Computed values

| formula | space group | case | functional | Ag nearest-neighbour distance at the dislocation core (q = +1) [Å] | q_Löwdin(Ag) at the dislocation core, defect charge q = +1 [e] | distance of the lowest-energy site from the dislocation core centre, charge state +1 [Å] | excess Voronoi volume, in the undecorated dislocation core, of the lowest-energy site for defect charge +1 [%] |
|---|---|---|---|---|---|---|---|
| CdTe | F-43m | interstitial Ag at the Cd core of the Frank partial of interstitial type, Burgers vector 1/3⟨111⟩, line along ⟨110⟩, fault plane (111), lowest core structure found, one defect per 18.5 Å of line | DFT (r2SCAN) | 2.71 | 0.33 | 1.0 | 0.3 |